When H* on Si-terminated tetragonal WSi2(112) with additional Si preadsorbed at a coverage of 12.1 nm⁻² (1.24 nm² cell) is calculated with optB88-vdW//rev-vdW-DF2 (remark: the same calculation in rev-vdW-DF2 missed its lab check on clean surfaces; the surface itself rearranges), the energy of formation from H2(g) is -0.28 eV and the change in adsorption energy relative to the clean surface (positive = weaker binding) is 0.30 eV.
When V_W near the a-HfO2/1L-WS2 interface (3.1 Å into the monolayer WS2 from interface 2, at a site bonded to 6 S, Fermi level at the VBM of monolayer WS2, against bcc W) is calculated with HSE06+D3(BJ) (remark: one site in one model; not converged with the cell's size; a hybrid's energy for a metal is a doubtful reference; not checked against measurements), the formation energy for a defect charge of +2 is 6.30 eV and the formation energy for a defect charge of -4 is 13.79 eV.
When oxygen interstitial close to the amorphous Al2O3/amorphous InGa3Zn2O8 interface (6.9 Å into the amorphous InGa3Zn2O8 from interface 2, bonded to 2 O at charge +2, bonded to 1 Ga + 2 In at charge -2, Fermi level at the VBM of amorphous InGa3Zn2O8, against O2 molecules) is calculated with HISS (remark: one site in one model; includes a wider rearrangement of the stack; the defect moves or rebonds away from this site; its depth differs with its charge; not checked against measurements), the formation energy for a defect charge of -2 is 5.57 eV.
When Al on Zn's site near the interface of amorphous Al2O3 on amorphous InGaZn4O7 (1.5 Å into the amorphous InGaZn4O7 from interface 2, at a site bonded to 4 O, Fermi level at the VBM of amorphous InGaZn4O7, against fcc Al and hcp Zn) is calculated with hybrid DFT (HSE06) (remark: one site in one model; a hybrid's energy for a metal is a doubtful reference; not checked against measurements), the formation energy for a defect charge of +1 is -5.27 eV.
When C2H5 adsorbed on Mo(110) precovered with 1.7 PhEt per nm² (1.75 nm² cell, PhEt: ethylbenzene) is calculated with RPBE//rev-vdW-DF2 (remark: the same calculation in rev-vdW-DF2 missed its lab check on clean surfaces; the search may have missed a lower arrangement of the layer), the formation energy with CH4(g) and H2(g) as reference states is 1.60 eV.
When interstitial H near the interface of Si3N4 with Al0.25Ga0.75N of either polarity (5.7 Å into the amorphous Si3N4 from interface 2, the N face, (000-1), of Al0.25Ga0.75N against Si3N4, bonded to 1 N at charge +1, bonded to 1 Si at charge -1, Fermi level at the VBM of Al0.25Ga0.75N, against H2 molecules) is calculated with DFT (r2SCAN) (remark: one site in one model; its rebonding leaves an atom further out short of a bond; the H stays a proton, with its electrons on the stack's own atoms; not checked against measurements), the formation energy for a defect charge of 0 is 2.13 eV.
When the Hf_Mo substitutional defect near the interface of amorphous HfO2 on 1L MoS2 (3.0 Å into the monolayer MoS2 from interface 2, at a site bonded to 6 S, Fermi level at the VBM of monolayer MoS2, against hcp Hf and bcc Mo) is calculated with r²SCAN+rVV10 (remark: one site in one model; a broken-symmetry spin state; not checked against measurements), the formation energy for a defect charge of 0 is -0.38 eV.
We ran optB88-vdW//rev-vdW-DF2 on AlCpCl adsorbed on Al-terminated Ni2Al3(10-11) (remark: the same calculation in rev-vdW-DF2 missed its lab check) and found that its formation energy taking Al(s), CH4(g), HCl(g) and H2(g) as the reference states is 2.89 eV.
We ran DFT (r2SCAN) on a near-interface oxygen vacancy in the HfO2/Ga-terminated GaAs(001) stack (0.4 Å into the amorphous HfO2 from interface 2, the lower cation-terminated (001) face of GaAs against HfO2, at a site bonded to 2 Ga + 1 Hf, Fermi level at the VBM of GaAs, against O2 molecules) (remark: one site in one model; not checked against measurements) and found that its formation energy for a defect charge of +1 is 4.62 eV, its formation energy for a defect charge of 0 is 4.18 eV, its formation energy for a defect charge of -1 is 5.63 eV and its formation energy for a defect charge of -2 is 7.00 eV.
When interstitial H near the interface of HfO2/SiO2 on Si(001) (4.8 Å into the amorphous HfO2 from interface 2, the first interface of SiO2 with HfO2, bonded to 1 O at charge +1, bonded to 3 Hf at charge -1, Fermi level at the VBM of Si, against H2 molecules) is calculated with HISS (remark: one site in one model; the H stays a proton, with its electrons on the stack's own atoms; not checked against measurements), the formation energy for a defect charge of 0 is 1.84 eV.
We ran HISS on oxygen interstitial close to the amorphous HfO2/amorphous InGaZnO4 interface (0.7 Å into the amorphous InGaZnO4 from interface 2, bonded to 1 Hf + 1 In + 1 O at charge +1, bonded to 2 Hf + 1 In at charge -2, Fermi level at the VBM of amorphous InGaZnO4, against O2 molecules) (remark: one site in one model; not checked against measurements) and found that its formation energy for a defect charge of +1 is -1.92 eV, its formation energy for a defect charge of 0 is 0.11 eV and its formation energy for a defect charge of -1 is 3.72 eV.
When interstitial H near the pseudomorphic In0.5Ga0.5P/GaAs(001) interface (4.2 Å into the GaAs from interface 1, bonded to 1 As + 1 Ga at charge +1, bonded to 1 Ga at charge -1, Fermi level at the VBM of GaAs, against H2 molecules) is calculated with HISS (remark: one site in one model; its depth differs with its charge; not checked against measurements), the formation energy for a defect charge of -1 is 2.70 eV.